Simulation summary

Formula  Symmetry  Case  Functional  Volume change [%]
hexagonal AsMnRu  P-62m  pressurized to 4.5 GPa  GGA-PBEsol  -2.261